Computed values

When the reaction ZrCp(NMe2)3 → Zr(C5H5)(NMe2)2* + NMe2* (dissociative adsorption) on bare Ge(100), with buckled dimers (p(2×2)) (1.28 nm² cell) is calculated with RPBE//r2SCAN+rVV10 (remark: r2SCAN+rVV10 missed its lab check on barriers; a higher saddle may lie on the way; the saddle covers only a later part of the step; the saddle covers only part of the step), the energy barrier of the reverse step is 0.23 eV.
When an O atom (bonded to 2 In and 1 Ga; 3.84 Å from the defect) at interstitial H (charge +1; as a hydroxyl; nearest metals Ga at 2.5 Å, In at 2.7 Å, In at 2.9 Å, Zn at 3.1 Å and Ga at 3.1 Å) in amorphous In-Ga-Zn oxide (In:Ga:Zn = 2:3:1) is calculated with DFT-r2SCAN (remark: not checked against measurements; a learned potential made the glass; without the cell's charged background, about 0.2 eV higher per unit of positive charge; with the core hole its sign may differ), the initial-state ΔBE(O 1s) vs. the O mean in the defect-free film is -0.26 eV and the O 1s binding energy shift in the initial-state approximation, relative to the same atom without the defect is 0.14 eV.
When the Sn(Hf)-H(i) complex in monoclinic HfO2 (net magnetization 0 μB (q = -1), 1 μB (q = -2), metastable geometry for q = -1) is calculated with HISS (remark: one charge is never the lowest (negative U); the pair isn't bound at some charges; such values missed their lab check), the Franck–Condon energy EFC in final charge state -1, from the ground-state geometry of initial charge state -2 is 1.61 eV, the Huang–Rhys factor in charge state -1, starting from the geometry of charge state -2 is 34, the effective phonon frequency ħΩ for charge state -1 in the -1/-2 configuration coordinate diagram is 44 meV and the effective phonon frequency ħΩ for charge state -2 in the -1/-2 configuration coordinate diagram is 34 meV.
We ran TASK on an O vacancy with added N near the interface of orthorhombic Hf0.5Zr0.5O2(100) on amorphous Al2O3 (0.0 Å into the amorphous Al2O3 from interface 1) (remark: one site in one model; a metastable level in HSE06; the glass itself may hold the carrier; includes a wider rearrangement of the stack; the same calculation in HSE06 missed its lab check) and found that its trap level Et(+4/+3) referenced to EV of orthorhombic Hf0.5Zr0.5O2 is 0.71 eV.
When N on O's site next to N on O's site in MgO in Fm-3m (in its lowest form at each charge) is calculated with DD-r2SCAN (remark: the supercell may bias an open shell's anisotropy; not checked against measurements), the lower bound over defect orientations of the formation energy change per unit tensile biaxial strain in the (001) plane, charge +3, Fermi level at VBM is -370 meV/%, the largest (most positive) strain derivative of the formation energy among defect orientations, (001) biaxial tension, charge state +3, Fermi level at the valence band maximum is -322 meV/%, the dE_f/dε for uniaxial stress ∥ [110] (ε > 0 in tension, q = +3, EF = E_VBM, min. over orientations) is -213 meV/% and the upper limit over orientations of the formation energy vs. tensile strain slope, uniaxial stress along [110], charge +3, Fermi energy at the valence band edge is -134 meV/%.
When Y-doped wurtzite AlN with Y on 8.33% of cation sites ((0001) epitaxial film, biaxial strain of -2%, alloy modelled by one Al44Y4N48 SQS, spatially uniform P reversal passing through hexagonal BN-like layers) is calculated with DFT-r2SCAN (remark: not checked against measurements), the ferroelectric switching energy barrier is 567.0 meV per formula unit and the energy offset of the reversed-polarization state from the starting state, without dopant migration is 0.7 meV per formula unit.
When the recoil ejection of SiF from the surface of Cl-passivated Si(111) (one Cl per top-layer Si) after substitution of F for Cl at 5.2 nm⁻² (outward momentum normal to the surface imparted to the entire SiF moiety, attached via 3 Si–Si bonds with its Si lying 2.06 Å beneath the topmost atom, 1.15 nm² simulation cell, 0 K) is calculated with DFT-r2SCAN (remark: this method missed its lab check on differences between elements' cohesive energies), the energy cost of removing a neutral SiF group with both fragment and surface held rigid is 6.13 eV.
We ran LC-ωPBE-D3(BJ)/SMD//B3LYP-D4 on the aqueous reaction HF + H7FO6Si5 (SMILES F[Si]12O[SiH2]O[SiH](O[SiH2]O1)O[SiH2]O2) → H8F2O6Si5 (SMILES O[SiH2]O[SiH]1O[SiH2]O[Si](F)(F)O[SiH2]O1) (1 mol dm⁻³ in pure water, undissociated forms, no explicit solvent) (remark: checked against only a few measurements; the continuum hydrates HF too weakly) and found that its change in Gibbs energy on reaction at 25 °C is -6.3 kJ/mol.